amorphous InGaZnO$_{4}$ (a-InGaZnO$_{4}$), O atom (bonded to 1 In, 1 Ga and 1 Zn at 1.80 to 2.18 Å), quenched structure 2, no defects; r²SCAN with semicore states (remark: such values missed their lab check; a learned potential made the glass); ¹⁷O NMR quadrupolar coupling parameter C_Q 5.60 MHz